RPBE predicts that Hf₄Se₅Te₃ (Cm, #8) (Cm ordered phase, 46% dissimilar pairs) has a density of states within about 0.4 eV of the Fermi level of 0.170 states/eV per atom.
DFT-PBEsol gives Ga₄Al₄N₇Sb (Cm, #8) a density of states within about 0.4 eV of the Fermi level of 0.086 states/eV per atom.
DFT-PBEsol predicts that Ru₂PtAg (P3m1, #156) ((0001) biaxial strain, ε = +3%) has a density of states within about 0.4 eV of the Fermi level of 0.738 states/eV per atom and a mean in-plane stress, positive in tension of 12.94 GPa.
DFT-PBE gives Hf₄Zr₂C₃N₃ (Cm, #8) ((010) biaxial strain, ε = -1.2%) a density of states within about 0.4 eV of the Fermi level of 0.231 states/eV per atom, an energy relative to the unstrained cell of 5.950 meV/atom and a mean in-plane stress, positive in tension of -6.598 GPa.
GFN1-xTB (tight binding) gives NbW₃S₈ (Pmm2, #25) (shear strain of +1.5% between the [100] and [001] directions) a density of states within about 0.4 eV of the Fermi level of 0.310 states/eV per atom, an energy relative to the unstrained cell of 0.788 meV/atom and a shear stress of 0.995 GPa.
LAK gives Nb₆WC₂N₅ (P3m1, #156) ((0001) biaxial strain, ε = +1%) a density of states within about 0.4 eV of the Fermi level of 0.278 states/eV per atom.
DFT-PBE predicts that BaFe₂Al₉ (P6/mmm, #191) ((0001) biaxial strain, ε = -1.5%) (remark: doubtful) has a density of states within about 0.4 eV of the Fermi level of 0.533 states/eV per atom.
DFT-PBE gives Y₂Zn₁₇ (R3̄m, #166) (remark: doubtful) a density of states within about 0.4 eV of the Fermi level of 0.248 states/eV per atom.
SCAN predicts that HfV3O8 (P-4m2) has a density of states within about 0.4 eV of the Fermi level of 0.365 states/eV per atom, a spin polarisation near the Fermi level of 99.95 % and a largest spin moment on one atom of 1.111 μB.
LDA (VWN) gives Hf₃NbO₈ (Pm3̄m, #221) (external pressure of 1.5 GPa) (remark: doubtful: the average over energy may be far from the value at the Fermi level itself, and can even change the other way) a density of states within about 0.4 eV of the Fermi level of 0.325 states/eV per atom.
optB88-vdW predicts that W₃TaS₅Se₃ (P3m1, #156) (with the lattice vectors of W₃VS₅Se₃) has a density of states within about 0.4 eV of the Fermi level of 0.227 states/eV per atom.
DFT (LDA) predicts that Mo₂Cr₂CN₃ (P6̄m2, #187) (P6̄m2 ordered phase, 15% dissimilar pairs) has a density of states within about 0.4 eV of the Fermi level of 0.531 states/eV per atom.